Relaxed structures from a DFT study of interstitial B at the C core of the basal 90° Shockley partial in SiC (P63mc)

They can include metastable forms and reference structures, such as a clean host or a free molecule. Learned potentials proposed many of the starting structures, and made any amorphous part.

The defect in the dipole's cell (BC448Si448, charge +1), relaxed in r2SCAN:
897
Lattice="19.5527 -20.1928 -1.5565 17.7566 20.1928 1.5522 0 0 12.3107" pbc="T T T"
Si 8.989 -2.378 -0.171
C 8.89 -5.485 -0.05
C 17.571 -17.966 -0.021
Si 19.358 -17.341 -0.018
C 19.45 -15.449 -0.017
Si 15.935 -14.795 -0.015
Si 21.236 -14.821 -0.018
C 15.969 -12.905 -0.014
C 21.281 -12.921 -0.017
Si 14.205 -12.276 -0.013
Si 19.509 -12.287 -0.015
Si 24.85 -12.31 -0.021
C 14.206 -10.403 -0.012
C 19.521 -10.396 -0.012
C 24.865 -10.401 -0.015
Si 12.432 -9.794 -0.013
Si 17.744 -9.766 -0.011
Si 23.084 -9.756 -0.013
Si 28.432 -9.763 -0.015
C 12.418 -7.921 -0.017
C 17.724 -7.874 -0.008
C 23.077 -7.846 -0.009
C 28.441 -7.835 -0.009
Si 8.884 -7.345 -0.028
Si 14.179 -7.288 -0.01
Si 19.494 -7.242 -0.008
Si 24.859 -7.199 -0.008
Si 30.233 -7.208 -0.018
C 14.142 -5.411 -0.006
C 19.442 -5.352 -0.005
C 24.831 -5.287 -0.003
C 30.258 -5.291 -0.022
Si 10.655 -4.891 -0.01
Si 5.395 -4.822 -0.035
Si 15.888 -4.753 -0.003
Si 21.207 -4.707 -0.007
Si 32.077 -4.691 -0.014
Si 26.619 -4.619 0.031
C 10.662 -3.057 0.008
C 5.46 -2.934 -0.048
C 15.793 -2.861 0.004
C 21.093 -2.811 -0.009
C 32.158 -2.785 -0.021
Si 14.017 -2.261 0.006
Si 3.747 -2.238 -0.021
Si 19.277 -2.198 -0.002
Si 24.644 -2.116 0.013
Si 30.37 -2.109 -0.031
C 13.831 -0.372 0.024
C 3.918 -0.337 -0.011
C 19.066 -0.313 0.002
C 35.993 -0.305 -0.015
C 26.564 -2.685 0.091
Si 12.059 0.223 0.055
Si 27.168 0.539 0.37
Si 9.579 0.246 1.192
C 8.072 -2.959 1.406
Si 25.079 0.536 1.405
C 8.967 2.074 1.431
C 20.22 -17.98 1.524
Si 22.024 -17.358 1.526
C 22.113 -15.465 1.522
C 16.802 -15.432 1.522
Si 18.578 -14.807 1.521
Si 23.911 -14.847 1.517
C 13.324 -12.882 1.527
C 18.621 -12.912 1.523
C 23.951 -12.939 1.52
Si 16.855 -12.282 1.524
Si 22.175 -12.293 1.522
C 11.549 -10.409 1.527
C 16.861 -10.399 1.527
C 22.191 -10.395 1.526
C 27.539 -10.412 1.523
Si 9.774 -9.806 1.525
Si 15.086 -9.779 1.528
Si 20.409 -9.762 1.527
Si 25.76 -9.755 1.524
C 9.768 -7.937 1.514
C 15.068 -7.895 1.529
C 20.394 -7.863 1.531
C 25.762 -7.834 1.529
Si 11.539 -7.335 1.527
Si 16.83 -7.259 1.531
Si 22.169 -7.226 1.53
Si 27.548 -7.189 1.534
C 11.526 -5.476 1.53
C 6.258 -5.435 1.512
C 16.78 -5.373 1.536
C 22.122 -5.332 1.533
C 27.556 -5.27 1.546
Si 8.033 -4.855 1.469
Si 13.261 -4.797 1.534
Si 18.535 -4.727 1.535
Si 23.895 -4.676 1.534
Si 29.382 -4.657 1.531
C 2.878 -2.865 1.529
C 13.2 -2.906 1.545
C 18.423 -2.834 1.538
C 23.779 -2.782 1.537
C 29.452 -2.76 1.531
Si 6.308 -2.406 1.493
Si 11.442 -2.331 1.532
Si 16.625 -2.219 1.547
Si 21.945 -2.175 1.535
Si 33.109 -2.175 1.522
C 6.325 -0.485 1.519
C 1.312 -0.317 1.54
C 21.698 -0.292 1.533
C 33.35 -0.282 1.496
Si 3.1 0.307 1.54
Si 19.901 0.329 1.544
Si 35.147 0.336 1.517
Si 29.92 0.394 1.522
C 3.334 2.194 1.537
C 19.728 2.221 1.545
Si 5.155 2.807 1.527
Si 10.769 2.764 1.529
Si 21.472 2.867 1.542
Si 31.852 2.894 1.54
C 5.24 4.699 1.53
C 10.687 4.656 1.536
C 16.07 4.711 1.545
C 21.397 4.752 1.546
C 31.918 4.78 1.54
Si 7.05 5.304 1.512
Si 12.474 5.315 1.543
Si 17.841 5.356 1.544
Si 28.424 5.459 1.547
C 7.075 7.223 1.529
C 12.443 7.223 1.543
C 17.799 7.251 1.544
C 23.119 7.287 1.548
C 28.425 7.324 1.542
Si 10.653 7.851 1.539
Si 16.014 7.87 1.544
Si 21.342 7.89 1.545
Si 26.65 7.918 1.548
C 10.657 9.768 1.542
C 16.006 9.764 1.543
C 21.329 9.77 1.542
C 26.644 9.781 1.54
Si 14.228 10.401 1.543
Si 19.557 10.396 1.542
Si 24.868 10.388 1.54
C 14.249 12.307 1.545
C 19.569 12.288 1.541
C 24.867 12.26 1.535
Si 16.037 12.928 1.544
Si 21.343 12.897 1.538
C 16.091 14.823 1.544
C 21.38 14.781 1.535
Si 17.884 15.448 1.542
C 17.994 17.346 1.544
Si 16.243 17.993 1.544
Si 27.659 -2.093 1.606
C 11.268 -0.432 1.581
C 16.407 -0.333 1.565
Si 14.592 0.281 1.592
C 14.388 2.174 1.558
C 30.079 2.288 1.556
C 24.909 2.388 1.552
Si 16.162 2.821 1.551
Si 26.66 2.993 1.601
C 26.663 4.849 1.573
Si 23.148 5.406 1.552
C 28.152 -0.24 1.736
B 7.623 -0.452 2.031
C 8.8 -0.561 2.788
Si 8.887 -7.336 3.047
C 8.89 -5.465 3.026
Si 8.92 -2.43 2.977
Si 24.685 -2.119 3.045
C 24.413 -0.236 3.002
C 30.813 -0.25 3.012
Si 32.554 0.36 3.047
Si 7.941 2.718 2.994
C 7.952 4.632 3.032
C 17.566 -17.964 3.059
Si 19.354 -17.338 3.061
C 19.446 -15.447 3.06
Si 15.945 -14.781 3.062
Si 21.233 -14.819 3.059
C 15.975 -12.897 3.064
C 21.279 -12.919 3.06
Si 14.207 -12.278 3.067
Si 19.508 -12.286 3.063
Si 24.852 -12.31 3.057
C 14.208 -10.405 3.068
C 19.52 -10.396 3.066
C 24.867 -10.401 3.063
Si 12.435 -9.798 3.066
Si 17.742 -9.768 3.067
Si 23.084 -9.756 3.065
Si 28.432 -9.762 3.065
C 12.423 -7.93 3.064
C 17.723 -7.875 3.07
C 23.078 -7.846 3.068
C 28.441 -7.834 3.074
Si 14.18 -7.289 3.068
Si 19.492 -7.242 3.07
Si 24.859 -7.2 3.068
Si 30.233 -7.208 3.075
C 14.143 -5.411 3.072
C 19.44 -5.353 3.074
C 24.833 -5.291 3.07
C 30.26 -5.291 3.082
Si 10.654 -4.864 3.059
Si 5.406 -4.815 3.066
Si 15.885 -4.75 3.076
Si 21.204 -4.708 3.072
Si 32.084 -4.699 3.071
Si 26.622 -4.622 3.075
C 10.65 -2.988 3.071
C 5.49 -2.925 3.07
C 15.785 -2.856 3.085
C 21.086 -2.816 3.073
C 32.177 -2.804 3.074
C 26.572 -2.689 3.078
Si 14.001 -2.254 3.097
Si 3.764 -2.246 3.075
Si 19.273 -2.2 3.078
Si 30.408 -2.113 3.067
C 3.923 -0.344 3.101
C 19.054 -0.315 3.077
C 35.985 -0.303 3.068
Si 0.48 0.323 3.085
Si 17.259 0.31 3.093
Si 22.558 0.361 3.051
C 6.053 2.138 3.053
C 11.666 2.113 3.101
C 17.075 2.204 3.087
C 22.355 2.248 3.083
C 32.704 2.255 3.072
C 27.523 2.378 3.147
Si 13.464 2.781 3.099
Si 18.83 2.844 3.082
Si 24.071 2.932 3.102
Si 34.477 2.871 3.07
Si 29.273 3 3.091
C 13.379 4.678 3.085
C 18.743 4.732 3.083
C 24.03 4.804 3.101
C 29.297 4.852 3.081
Si 9.76 5.278 3.072
Si 15.161 5.335 3.085
Si 20.502 5.376 3.083
Si 25.782 5.447 3.107
Si 31.067 5.436 3.079
C 9.757 7.203 3.078
C 15.122 7.237 3.083
C 20.464 7.265 3.083
C 25.769 7.315 3.091
Si 7.977 7.862 3.071
Si 13.334 7.86 3.083
Si 18.684 7.879 3.082
Si 23.994 7.907 3.086
Si 29.309 7.919 3.082
C 13.331 9.765 3.083
C 18.672 9.767 3.081
C 23.984 9.776 3.08
Si 11.552 10.417 3.081
Si 16.898 10.399 3.082
Si 22.212 10.395 3.08
C 11.567 12.34 3.084
C 16.917 12.298 3.082
C 22.219 12.28 3.077
Si 13.364 12.949 3.082
Si 18.697 12.918 3.08
Si 23.993 12.876 3.072
C 13.408 14.849 3.082
C 18.749 14.81 3.081
Si 20.531 15.428 3.077
Si 15.216 15.465 3.083
C 15.321 17.364 3.082
Si 18.893 17.979 3.085
C 13.722 -0.371 3.155
Si 11.854 0.213 3.211
Si 5.678 0.286 3.161
Si 27.871 0.565 3.441
Si 8.429 0.244 4.442
C 8.082 -2.999 4.526
Si 29.963 0.541 4.469
C 8.805 2.093 4.534
C 20.219 -17.976 4.597
Si 22.023 -17.352 4.6
C 22.112 -15.46 4.596
C 16.799 -15.434 4.601
Si 18.576 -14.807 4.6
Si 23.911 -14.844 4.593
C 13.321 -12.889 4.606
C 18.62 -12.912 4.602
C 23.951 -12.937 4.595
Si 16.854 -12.281 4.604
Si 22.175 -12.292 4.599
C 11.55 -10.409 4.605
C 16.86 -10.398 4.607
C 22.191 -10.394 4.603
C 27.538 -10.412 4.6
Si 9.774 -9.808 4.6
Si 15.086 -9.777 4.607
Si 20.409 -9.76 4.605
Si 25.76 -9.753 4.602
C 9.768 -7.941 4.586
C 15.066 -7.893 4.609
C 20.395 -7.86 4.608
C 25.761 -7.832 4.607
Si 11.537 -7.334 4.598
Si 16.829 -7.258 4.61
Si 22.172 -7.223 4.608
Si 27.544 -7.18 4.613
C 6.263 -5.452 4.595
C 11.522 -5.472 4.598
C 16.779 -5.373 4.614
C 22.129 -5.326 4.61
C 27.534 -5.246 4.625
Si 8.032 -4.87 4.571
Si 13.263 -4.805 4.614
Si 18.534 -4.727 4.614
Si 23.906 -4.669 4.607
Si 29.337 -4.606 4.608
C 2.883 -2.863 4.614
C 13.204 -2.923 4.629
C 18.421 -2.835 4.618
C 23.813 -2.766 4.6
C 29.334 -2.632 4.603
Si 6.394 -2.29 4.599
Si 16.625 -2.219 4.625
Si 21.956 -2.172 4.605
Si 33.119 -2.175 4.604
C 6.621 -0.381 4.64
C 1.338 -0.316 4.632
C 16.419 -0.332 4.632
C 21.698 -0.292 4.582
C 33.35 -0.283 4.602
Si 19.9 0.328 4.605
Si 35.144 0.338 4.61
Si 25.119 0.388 4.601
C 3.356 2.192 4.624
C 14.403 2.178 4.632
C 19.723 2.221 4.62
C 24.957 2.286 4.633
C 30.136 2.391 4.619
Si 10.7 2.692 4.617
Si 5.188 2.794 4.626
Si 16.169 2.825 4.627
Si 21.465 2.867 4.619
Si 31.885 2.937 4.613
C 10.658 4.619 4.618
C 5.251 4.69 4.612
C 16.074 4.714 4.623
C 21.394 4.753 4.622
C 26.661 4.836 4.649
C 31.937 4.809 4.615
Si 7.06 5.295 4.594
Si 12.458 5.297 4.622
Si 17.843 5.358 4.622
Si 23.141 5.419 4.628
Si 28.424 5.449 4.63
C 7.079 7.219 4.606
C 12.436 7.214 4.62
C 17.8 7.253 4.621
C 23.115 7.295 4.624
C 28.425 7.318 4.623
Si 10.653 7.854 4.617
Si 16.015 7.87 4.621
Si 21.34 7.893 4.622
Si 26.651 7.917 4.627
C 10.657 9.77 4.619
C 16.007 9.765 4.62
C 21.328 9.772 4.619
C 26.644 9.779 4.617
Si 14.229 10.403 4.621
Si 19.557 10.398 4.62
Si 24.87 10.389 4.617
C 14.249 12.31 4.621
C 19.571 12.29 4.619
C 24.87 12.265 4.61
Si 16.037 12.929 4.621
Si 21.345 12.901 4.617
C 16.091 14.824 4.621
C 21.387 14.786 4.616
Si 17.885 15.45 4.621
C 17.995 17.349 4.625
Si 16.241 17.994 4.623
Si 11.443 -2.379 4.654
Si 27.379 -2.065 4.673
Si 3.144 0.305 4.662
Si 14.614 0.285 4.655
Si 26.667 2.974 4.675
C 26.893 -0.233 4.799
C 11.042 -0.549 4.875
C 9.51 -0.559 5.638
Si 8.992 -2.39 6.018
C 17.568 -17.964 6.132
Si 19.355 -17.337 6.134
C 19.448 -15.446 6.137
Si 15.934 -14.795 6.14
Si 21.234 -14.817 6.135
C 15.969 -12.905 6.142
C 21.28 -12.918 6.138
Si 14.205 -12.276 6.143
Si 19.509 -12.286 6.14
Si 24.85 -12.306 6.134
C 14.206 -10.403 6.144
C 19.521 -10.395 6.143
C 24.865 -10.398 6.14
Si 12.432 -9.794 6.145
Si 17.743 -9.766 6.145
Si 23.083 -9.754 6.142
Si 28.432 -9.762 6.14
C 12.417 -7.921 6.144
C 17.724 -7.874 6.148
C 23.077 -7.845 6.146
C 28.441 -7.834 6.146
Si 8.887 -7.356 6.125
Si 14.177 -7.287 6.149
Si 19.493 -7.241 6.148
Si 24.859 -7.198 6.147
Si 30.233 -7.208 6.138
C 8.896 -5.505 6.103
C 30.258 -5.291 6.133
Si 10.656 -4.897 6.149
Si 5.41 -4.808 6.131
Si 21.207 -4.706 6.148
Si 32.076 -4.691 6.141
C 5.498 -2.915 6.124
C 21.093 -2.811 6.147
C 32.157 -2.786 6.134
Si 30.369 -2.109 6.124
C 24.236 -0.261 6.105
C 35.996 -0.304 6.141
C 30.633 -0.217 6.076
Si 22.494 0.352 6.131
Si 32.484 0.371 6.118
Si 7.952 2.735 6.116
C 7.957 4.648 6.134
Si 7.977 7.863 6.149
C 14.139 -5.409 6.156
C 19.442 -5.352 6.151
C 24.831 -5.287 6.152
Si 15.885 -4.751 6.156
Si 26.619 -4.619 6.186
C 10.667 -3.066 6.168
C 15.788 -2.859 6.165
C 26.564 -2.685 6.246
Si 14.008 -2.257 6.173
Si 3.788 -2.236 6.153
Si 19.276 -2.198 6.154
Si 24.645 -2.116 6.168
C 13.8 -0.368 6.197
C 4.052 -0.342 6.202
C 19.065 -0.312 6.157
Si 0.478 0.325 6.157
Si 17.254 0.311 6.173
C 6.096 2.143 6.175
C 11.695 2.117 6.158
C 17.073 2.204 6.168
C 22.347 2.248 6.153
C 32.691 2.256 6.15
C 27.512 2.356 6.226
Si 13.474 2.794 6.163
Si 18.83 2.842 6.162
Si 24.066 2.936 6.155
Si 29.265 2.948 6.174
Si 34.471 2.869 6.151
C 13.385 4.686 6.161
C 18.743 4.73 6.161
C 24.028 4.806 6.159
C 29.291 4.821 6.167
Si 9.761 5.285 6.152
Si 15.164 5.339 6.16
Si 20.503 5.375 6.161
Si 25.782 5.445 6.181
Si 31.06 5.425 6.157
C 9.758 7.209 6.155
C 15.124 7.24 6.159
C 20.464 7.265 6.161
C 25.769 7.313 6.167
Si 13.335 7.859 6.158
Si 18.684 7.88 6.16
Si 23.994 7.906 6.163
Si 29.31 7.92 6.16
C 13.333 9.763 6.158
C 18.672 9.767 6.159
C 23.984 9.776 6.156
Si 11.554 10.413 6.159
Si 16.898 10.399 6.159
Si 22.212 10.393 6.157
C 11.573 12.329 6.162
C 16.917 12.298 6.159
C 22.219 12.276 6.155
Si 13.367 12.947 6.162
Si 18.697 12.919 6.158
Si 23.993 12.869 6.152
C 13.414 14.846 6.164
C 18.75 14.81 6.158
Si 20.533 15.431 6.159
Si 15.219 15.464 6.161
C 15.327 17.363 6.163
Si 18.899 17.979 6.167
Si 5.93 0.249 6.254
Si 12.009 0.224 6.255
Si 27.168 0.539 6.525
Si 9.437 0.207 7.425
C 8.074 -3.032 7.54
Si 8.032 -4.881 7.623
C 33.346 -0.282 7.648
Si 25.079 0.537 7.56
C 8.972 2.096 7.591
C 20.215 -17.978 7.672
Si 22.019 -17.352 7.671
C 22.11 -15.46 7.673
C 16.802 -15.432 7.677
Si 18.578 -14.806 7.676
Si 23.909 -14.842 7.667
C 13.325 -12.883 7.682
C 18.621 -12.911 7.679
C 23.95 -12.935 7.673
Si 16.855 -12.281 7.68
Si 22.174 -12.292 7.677
C 11.55 -10.411 7.684
C 16.861 -10.399 7.682
C 22.19 -10.393 7.681
C 27.539 -10.411 7.679
Si 9.774 -9.807 7.682
Si 15.086 -9.779 7.684
Si 20.408 -9.761 7.683
Si 25.76 -9.754 7.68
C 9.768 -7.941 7.672
C 15.068 -7.895 7.685
C 20.394 -7.862 7.686
C 25.762 -7.834 7.685
Si 11.535 -7.33 7.688
Si 16.829 -7.259 7.687
Si 22.169 -7.226 7.685
Si 27.548 -7.189 7.69
C 6.257 -5.452 7.668
C 11.517 -5.468 7.696
C 16.78 -5.373 7.692
C 22.122 -5.331 7.688
C 27.556 -5.27 7.702
Si 13.252 -4.792 7.694
Si 18.535 -4.727 7.691
Si 23.895 -4.676 7.69
Si 29.382 -4.657 7.686
C 2.884 -2.869 7.681
C 13.181 -2.9 7.71
C 18.423 -2.834 7.694
C 23.78 -2.782 7.692
C 29.451 -2.76 7.686
Si 6.376 -2.357 7.677
Si 11.414 -2.315 7.704
Si 16.624 -2.218 7.704
Si 21.945 -2.175 7.69
Si 33.107 -2.175 7.676
C 1.331 -0.316 7.689
C 16.406 -0.332 7.72
C 21.699 -0.292 7.687
Si 3.137 0.306 7.699
Si 14.589 0.285 7.749
Si 19.903 0.329 7.698
Si 35.141 0.337 7.667
Si 29.919 0.394 7.677
C 3.342 2.197 7.691
C 14.389 2.177 7.714
C 19.729 2.222 7.7
C 30.078 2.288 7.711
C 24.909 2.389 7.707
Si 5.17 2.803 7.689
Si 10.76 2.76 7.685
Si 16.162 2.823 7.706
Si 21.472 2.867 7.697
Si 31.852 2.894 7.695
C 5.243 4.7 7.685
C 10.69 4.66 7.693
C 16.071 4.713 7.701
C 21.397 4.752 7.701
C 26.663 4.849 7.728
C 31.917 4.78 7.695
Si 7.051 5.313 7.669
Si 12.473 5.317 7.7
Si 17.841 5.357 7.7
Si 23.148 5.406 7.707
Si 28.424 5.459 7.702
C 7.075 7.23 7.684
C 12.444 7.225 7.698
C 17.799 7.252 7.699
C 23.119 7.287 7.702
C 28.425 7.324 7.698
Si 10.655 7.854 7.696
Si 16.014 7.87 7.699
Si 21.343 7.89 7.699
Si 26.651 7.917 7.704
C 10.657 9.77 7.698
C 16.006 9.765 7.698
C 21.329 9.769 7.696
C 26.644 9.78 7.695
Si 14.228 10.401 7.699
Si 19.558 10.397 7.697
Si 24.868 10.385 7.695
C 14.25 12.307 7.7
C 19.572 12.29 7.696
C 24.868 12.255 7.689
Si 16.037 12.928 7.699
Si 21.347 12.901 7.694
C 16.092 14.823 7.699
C 21.391 14.786 7.692
Si 17.885 15.448 7.698
C 17.996 17.345 7.701
Si 16.245 17.994 7.7
Si 27.659 -2.093 7.762
C 11.186 -0.423 7.787
Si 26.66 2.993 7.757
C 6.753 -0.521 7.895
C 28.151 -0.24 7.892
C 8.282 -0.53 8.658
Si 8.813 -2.36 9.08
Si 7.936 2.723 9.135
C 17.565 -17.965 9.213
Si 19.353 -17.339 9.212
C 19.446 -15.447 9.215
Si 15.945 -14.782 9.218
Si 21.233 -14.819 9.213
C 15.976 -12.898 9.22
C 21.279 -12.919 9.216
Si 14.207 -12.278 9.223
Si 19.508 -12.287 9.218
Si 24.852 -12.311 9.212
C 14.208 -10.405 9.223
C 19.521 -10.396 9.221
C 24.867 -10.401 9.218
Si 12.434 -9.797 9.222
Si 17.743 -9.768 9.222
Si 23.084 -9.756 9.22
Si 28.432 -9.762 9.221
C 12.422 -7.928 9.22
C 17.724 -7.876 9.225
C 23.078 -7.846 9.224
C 28.441 -7.834 9.229
Si 8.884 -7.34 9.206
Si 14.179 -7.288 9.223
Si 19.493 -7.243 9.225
Si 24.859 -7.2 9.224
Si 30.233 -7.208 9.23
C 8.881 -5.477 9.186
C 14.141 -5.41 9.227
C 19.441 -5.353 9.229
C 24.833 -5.291 9.225
C 30.26 -5.291 9.238
Si 5.405 -4.818 9.214
Si 10.624 -4.836 9.214
Si 15.884 -4.749 9.231
Si 21.205 -4.709 9.227
Si 32.083 -4.699 9.226
Si 26.622 -4.622 9.231
C 5.489 -2.938 9.217
C 10.579 -2.94 9.228
C 15.783 -2.855 9.24
C 21.088 -2.816 9.228
C 32.177 -2.804 9.229
C 26.572 -2.689 9.234
Si 3.772 -2.247 9.218
Si 19.275 -2.199 9.232
Si 24.685 -2.119 9.2
Si 30.407 -2.113 9.222
C 3.953 -0.347 9.238
C 19.058 -0.315 9.23
C 30.812 -0.25 9.167
C 35.977 -0.303 9.214
C 24.413 -0.236 9.157
Si 0.468 0.324 9.222
Si 17.265 0.312 9.244
Si 22.558 0.361 9.206
Si 32.553 0.36 9.202
C 6.057 2.135 9.21
C 17.077 2.205 9.242
C 22.355 2.248 9.238
C 32.704 2.255 9.227
Si 18.831 2.845 9.237
Si 34.476 2.871 9.224
Si 29.273 2.999 9.246
C 7.95 4.641 9.187
C 13.38 4.681 9.241
C 18.743 4.732 9.238
C 29.297 4.852 9.237
Si 9.758 5.279 9.225
Si 15.161 5.336 9.241
Si 20.503 5.376 9.239
Si 31.067 5.436 9.235
C 9.757 7.205 9.233
C 15.123 7.239 9.239
C 20.464 7.265 9.238
C 25.77 7.315 9.247
Si 7.977 7.863 9.227
Si 13.334 7.86 9.239
Si 18.684 7.879 9.237
Si 23.994 7.906 9.241
Si 29.31 7.918 9.238
C 13.331 9.765 9.239
C 18.672 9.767 9.236
C 23.984 9.774 9.235
Si 11.552 10.417 9.237
Si 16.898 10.399 9.237
Si 22.211 10.392 9.235
C 11.567 12.34 9.24
C 16.917 12.297 9.237
C 22.217 12.274 9.232
Si 13.364 12.949 9.238
Si 18.697 12.917 9.235
Si 23.99 12.869 9.227
C 13.407 14.849 9.237
C 18.75 14.808 9.235
Si 20.534 15.427 9.232
Si 15.215 15.465 9.237
C 15.318 17.363 9.235
Si 18.901 17.979 9.237
Si 13.997 -2.25 9.251
C 13.724 -0.367 9.309
Si 5.75 0.245 9.265
C 11.67 2.119 9.256
C 27.523 2.378 9.303
Si 13.463 2.784 9.254
Si 24.071 2.932 9.257
C 24.03 4.804 9.256
Si 25.782 5.447 9.262
Si 11.853 0.221 9.364
Si 27.871 0.565 9.597
Si 8.323 0.217 10.475
Si 29.964 0.54 10.625
Si 22.018 -17.355 10.748
Si 23.909 -14.844 10.745
C 9.767 -7.938 10.746
Si 11.534 -7.326 10.75
C 6.257 -5.458 10.748
C 11.514 -5.459 10.746
Si 8.021 -4.862 10.719
C 8.054 -2.994 10.673
Si 6.363 -2.298 10.749
C 21.699 -0.292 10.737
C 8.786 2.076 10.67
Si 7.057 5.293 10.745
C 20.217 -17.979 10.75
C 22.111 -15.463 10.75
C 16.8 -15.435 10.756
Si 18.578 -14.809 10.756
C 13.321 -12.889 10.761
C 18.621 -12.913 10.758
C 23.95 -12.937 10.75
Si 16.855 -12.282 10.76
Si 22.174 -12.293 10.754
C 11.549 -10.409 10.76
C 16.861 -10.399 10.762
C 22.191 -10.394 10.758
C 27.538 -10.414 10.756
Si 9.774 -9.806 10.757
Si 15.087 -9.777 10.761
Si 20.409 -9.761 10.76
Si 25.76 -9.755 10.758
C 15.068 -7.894 10.762
C 20.395 -7.861 10.763
C 25.761 -7.832 10.763
Si 16.83 -7.259 10.764
Si 22.172 -7.223 10.763
Si 27.544 -7.18 10.768
C 16.781 -5.374 10.768
C 22.129 -5.326 10.765
C 27.534 -5.246 10.78
Si 13.259 -4.803 10.765
Si 18.535 -4.728 10.768
Si 23.906 -4.669 10.763
Si 29.337 -4.606 10.763
C 2.869 -2.869 10.753
C 13.194 -2.922 10.778
C 18.424 -2.835 10.771
C 23.813 -2.766 10.755
C 29.334 -2.633 10.758
Si 11.43 -2.371 10.793
Si 16.63 -2.219 10.776
Si 21.956 -2.173 10.76
Si 33.119 -2.176 10.759
Si 27.379 -2.065 10.828
C 6.555 -0.401 10.818
C 1.306 -0.317 10.761
C 16.43 -0.332 10.782
C 33.35 -0.283 10.756
Si 3.095 0.307 10.762
Si 14.631 0.287 10.797
Si 19.901 0.328 10.76
Si 35.143 0.337 10.762
Si 25.119 0.387 10.756
C 3.34 2.195 10.764
C 14.407 2.179 10.786
C 19.723 2.221 10.775
C 24.957 2.286 10.789
C 30.137 2.391 10.775
Si 10.687 2.684 10.763
Si 5.172 2.803 10.754
Si 16.171 2.827 10.781
Si 21.465 2.867 10.774
Si 31.886 2.937 10.769
Si 26.667 2.974 10.83
C 10.653 4.614 10.772
C 5.244 4.696 10.76
C 16.075 4.715 10.778
C 21.394 4.753 10.777
C 26.661 4.836 10.804
C 31.937 4.809 10.771
Si 12.454 5.295 10.776
Si 17.844 5.358 10.777
Si 23.141 5.419 10.783
Si 28.424 5.448 10.786
C 7.078 7.218 10.762
C 12.435 7.213 10.776
C 17.8 7.253 10.776
C 23.115 7.294 10.78
C 28.425 7.317 10.779
Si 10.652 7.852 10.772
Si 16.015 7.87 10.776
Si 21.34 7.892 10.777
Si 26.651 7.916 10.783
C 10.656 9.769 10.775
C 16.007 9.765 10.776
C 21.327 9.77 10.774
C 26.644 9.778 10.774
Si 14.229 10.403 10.776
Si 19.556 10.397 10.775
Si 24.869 10.386 10.772
C 14.249 12.31 10.776
C 19.57 12.288 10.774
C 24.868 12.259 10.766
Si 16.037 12.929 10.775
Si 21.344 12.897 10.771
C 16.09 14.823 10.775
C 21.385 14.78 10.769
Si 17.883 15.449 10.773
C 17.99 17.347 10.771
Si 16.238 17.994 10.773
C 11.049 -0.539 11.003
C 26.893 -0.233 10.955
C 9.506 -0.546 11.687
C 30.635 -0.217 12.232
Si 7.932 2.707 12.246
C 24.235 -0.261 12.26
Si 0.472 0.323 12.305
Si 5.698 0.284 12.274
Si 17.257 0.311 12.327
Si 22.493 0.351 12.287
Si 32.487 0.371 12.275
C 6.049 2.145 12.311
C 11.694 2.112 12.307
C 17.074 2.203 12.323
C 22.346 2.247 12.309
C 32.692 2.256 12.306
Si 13.477 2.795 12.316
Si 18.831 2.842 12.318
Si 24.065 2.936 12.311
Si 29.265 2.948 12.329
Si 34.473 2.868 12.307
C 7.949 4.629 12.288
C 13.384 4.685 12.315
C 18.743 4.73 12.317
C 24.027 4.806 12.315
C 29.291 4.821 12.323
Si 9.755 5.277 12.303
Si 15.164 5.339 12.315
Si 20.503 5.375 12.317
Si 25.782 5.445 12.336
Si 31.06 5.425 12.313
C 9.756 7.203 12.31
C 15.124 7.239 12.315
C 20.464 7.265 12.316
C 25.769 7.313 12.323
Si 7.976 7.861 12.304
Si 13.335 7.858 12.313
Si 18.684 7.879 12.316
Si 23.994 7.906 12.319
Si 29.309 7.92 12.315
C 13.333 9.762 12.314
C 18.672 9.766 12.314
C 23.984 9.775 12.313
Si 11.554 10.412 12.314
Si 16.897 10.398 12.315
Si 22.211 10.392 12.313
C 11.573 12.329 12.318
C 16.916 12.297 12.315
C 22.217 12.274 12.31
Si 13.366 12.946 12.318
Si 18.695 12.917 12.313
Si 23.991 12.866 12.305
C 13.414 14.846 12.319
C 18.746 14.808 12.312
Si 20.527 15.426 12.306
Si 15.219 15.464 12.316
C 15.327 17.363 12.316
Si 18.889 17.979 12.31
C 27.512 2.356 12.382
